First-principles data

crystal; symmetry; functional; remark; result
YbCoIn5; P4/mmm; r2SCAN; -; "shear modulus G 38.6 GPa; tensile modulus 96.6 GPa; Poisson coefficient 0.25; crystal density 8.68 g/cc; bulk modulus −V(∂P/∂V) 64.9 GPa; A^U 0.06"
CaCoLa2; R-3m; r2SCAN; -; "⟨V_Bader⟩(Ca) 44.5 Å³; ⟨V_Bader⟩(La) 35.2 Å³; ⟨V_Bader⟩(Co) 23.9 Å³"
TiPtP; Pnma; r2SCAN; -; "Ti 3d PDOS at E_F (states/eV/Ti atom) 0.48; Pt 5d PDOS at E_F (states/eV/Pt atom) 0.077; P 3p PDOS at E_F (states/eV/P atom) 0.039"
Pb3Ti2O7; I4/mmm; r2SCAN; -; "pressure coefficient of the band gap dE_g/dP -18.0 meV/GPa; theoretical slope of E_g versus the natural logarithm of volume 2.59 eV; theoretical hydrostatic deformation potential of the lowest direct gap (dE/d ln V) 2.02 eV; bulk modulus −V(∂P/∂V) 144 GPa"
Al18Mg3Mo2; Fd-3m; r2SCAN; -; "shortest Mo–Al distance 2.59 Å; first-neighbor distance r(Al–Al) 2.70 Å; shortest Mg–Al distance 3.10 Å; first-neighbor distance r(Mg–Mg) 3.15 Å"
InSc3Zr; C2/m; r2SCAN; -; "number of 5p electrons per indium atom in filled states 2.7; DOS-weighted average of E − E_F over occupied In 5p states -2.07 eV"
Se4ThTl4; C2/m; r2SCAN+rVV10 shifted to the HSE06 gap; -; "index of refraction for b-polarized light (589 nm) 3.45; refractive index at 589 nm at 50° to the c axis 3.48; n(589 nm) at 19° from the a axis 3.75"
Al3Au5Zn2; P-1; r2SCAN; -; theoretical SOC-corrected band gap 0.00 eV
IrMgSi; Pnma; r2SCAN; -; "lightness in the CIE L*a*b* color space 75; a* (CIELAB colour) -2; CIELAB b* 9; CIE 1976 a,b chroma 10"
K6OTe2; P-3m1; r2SCAN+rVV10 shifted to the HSE06 gap; -; "zero-frequency electronic refractive index 1.93; clamped-ion dielectric permittivity ε(∞) 3.74; refractive index at 589 nm 2.04; static electronic birefringence 0.024; optical birefringence at 589 nm 0.033; direct absorption onset at α = 1 μm⁻¹ 2.71 eV"
Cl6ReTl; R-3; r2SCAN+rVV10; -; magnetization M 0.25 μB per atom
GeSi7; P-43m; GW (G₀W₀@r2SCAN); -; "theoretical E_g (direct) 1.12 eV; VBM quasiparticle weight Z 0.77; CBM quasiparticle weight Z 0.79; theoretical SOC-corrected band gap 1.09 eV; theoretical smallest direct gap including spin–orbit coupling (SOC) 1.09 eV"
Br2MnN2; C2/m; r2SCAN+rVV10; -; "density of states effective mass of holes 7.0 mₑ; effective density of states in the valence band at room temperature 4.7e+20 cm^-3; valence-band separation E_v1 − E_v2 within the VBM spin channel 0.00 eV"
Ir3La2MgSi4; P-4m2; r2SCAN; -; "shortest Ir–Si distance 2.42 Å; shortest Mg–Si distance 2.58 Å; shortest La–Si distance 3.23 Å"
Ag3Au4Ga2; C2/m; r2SCAN; -; "imaginary part of the interband dielectric function at 0.5 eV 75; imaginary part of the interband dielectric function at 0.75 eV 60; imaginary part of the interband dielectric function at 1 eV 40; imaginary part of the interband dielectric function at 1.25 eV 32; imaginary part of the interband dielectric function at 1.5 eV 22; imaginary part of the interband dielectric function at 2 eV 9.2"
Ag2STe2; C2/m; r2SCAN+rVV10; metallic, and in good metals electrons carry most of the heat; "bulk-to-shear modulus ratio 6.82; longitudinal elastic wave velocity (v_l) 3.16 km/s; shear sound velocity 1.11 km/s; average speed of sound 1.26 km/s; T_D 125 K; κ_L,min 0.33 W m⁻¹ K⁻¹"
Ag2BaEuF2S2; P4mm; r2SCAN; -; "free-carrier plasma frequency 0.75 eV; root mean square (RMS) electron velocity on the Fermi surface 1.34 ×10⁵ m/s; product of electrical resistivity ρ and carrier mean free path λ 249 ×10⁻¹⁶ Ω m²; ω_p,min 0.60 eV; maximum plasma frequency 0.81 eV; ρλ product along the best axis 207 ×10⁻¹⁶ Ω m²"
NiO4SiZn; Cmcm; r2SCAN+U; -; volume per atom 10.2 A^3/atom
Ag5CaSc4; P4/mmm; r2SCAN; -; electronic DOS at the Fermi energy 0.67 per eV per atom
CSb2ScY3; Immm; r2SCAN; -; mean Sc spin magnetic moment including the spin polarization it induces 0.52 μ_B
LaMgNiZn2; Imm2; r2SCAN; -; volume per atom 19.4 A^3/atom
Hf5Ru6Sb; Immm; r2SCAN; -; theoretical bandgap 0.00 eV
Ag2AuCl6Pd; P1; r2SCAN+rVV10; -; heat of formation -0.56 eV/atom
K3MgO9Pu2; P-3m1; r2SCAN; -; "valence-band hole effective mass within the ab plane 4.9 mₑ; hole effective mass along c 9.1 mₑ"